Calculated properties

Ba3SrPb3Si (Imm2)
functional: r²SCAN with the coupling to phonons
electronic specific heat coefficient γ calculated with r2SCAN: 6.27 mJ/(mol K²)

AuRhTh2 (P21/m)
functional: r²SCAN with the coupling to phonons
electronic specific heat coefficient γ calculated with r2SCAN: 9.61 mJ/(mol K²)

Pt3CaAs (I4mm)
functional: r²SCAN with the coupling to phonons
electronic specific heat coefficient γ calculated with r2SCAN: 9.71 mJ/(mol K²)

1H-CaAlSi (P-6m2)
functional: r²SCAN with the coupling to phonons
electronic specific heat coefficient γ calculated with r2SCAN: 4.20 mJ/(mol K²)

Al2CuTi (P4/mmm)
functional: r²SCAN with the coupling to phonons
electronic specific heat coefficient γ calculated with r2SCAN: 4.73 mJ/(mol K²)

CuPH (P4/nmm)
functional: r²SCAN with the coupling to phonons
electronic specific heat coefficient γ calculated with r2SCAN: 2.38 mJ/(mol K²)

Mg2AlB6 (P6/mmm)
functional: r²SCAN with the coupling to phonons
electronic specific heat coefficient γ calculated with r2SCAN: 4.62 mJ/(mol K²)

Na2Au3Sn (R-3m)
functional: r²SCAN with the coupling to phonons
electronic specific heat coefficient γ calculated with r2SCAN: 4.85 mJ/(mol K²)

Ru2ThB2 (Fddd)
functional: r²SCAN with the coupling to phonons
electronic specific heat coefficient γ calculated with r2SCAN: 4.61 mJ/(mol K²)

GaTc3Hf3Ge2 (P-62m)
functional: r²SCAN with the coupling to phonons
electronic specific heat coefficient γ calculated with r2SCAN: 13.74 mJ/(mol K²)

TcZr2H2 (I4/mmm)
functional: r²SCAN with the coupling to phonons
electronic specific heat coefficient γ calculated with r2SCAN: 6.37 mJ/(mol K²)

CaRhH3 (Pm-3m)
functional: r²SCAN with the coupling to phonons
electronic specific heat coefficient γ calculated with r2SCAN: 2.29 mJ/(mol K²)